Calculated properties

| Formula | Symmetry | Case | Method | Remark | Result |
|---|---|---|---|---|---|
| gas-phase dissociative electron attachment e⁻ + GaH(NMe2)2 → Ga(NMe2)2⁻ + H | - | - | r2SCAN-D4//ωB97X-D3(BJ) | not checked against measurements | thermochemical onset at 0 K 1.77 eV |
| gallium and scandium co-doped monoclinic Hf₀.₅Zr₀.₅O₂ (P21/c) on 3.12% and 3.12% of cation sites respectively, with 1.56% of O sites vacant for charge compensation | - | stress-free, one quasi-random Hf15Zr15GaScO63 cell | r2SCAN+rVV10 | - | effective coordination number of Sc 6.5; average bond distance of Sc to its bonded neighbors 2.153 Å; effective coordination number of O 3.4; average bond distance of O to its bonded neighbors 2.127 Å |
| amorphous SiO₂ surface with an F coverage of 4.1 nm⁻² | - | ligand transfer F* + HCl → Cl* + HF, which hands Cl to a top Si atom (originally bonded to 3 O and 1 F), 1.45 nm² cell | transition-state theory on RPBE//r2SCAN+rVV10 | r2SCAN+rVV10 missed its lab check on barriers; one patch of a glass that a learned potential made | log10 of the rate of passing over the activation barrier in s⁻¹ per available site, gas reactant at 1 Torr, 150 °C -19.4; log10 of the rate of passing over the activation barrier in s⁻¹ per available site, gas reactant at 1 Torr, 250 °C -15.2; log10 of the rate of passing over the activation barrier in s⁻¹ per available site, gas reactant at 1 Torr, 350 °C -12.3 |
| gold | Fm3̄m, #225 | free-standing [110] nanowire (d = 1.52 nm), 30 atoms per repeat | RPBE on rescaled r2SCAN geometries | not checked against measurements | E − E_bulk per atom at 0 K 0.183 eV atom⁻¹; energy relative to bulk, normalised to the nominal surface area (T = 0 K) 0.61 J/m2 |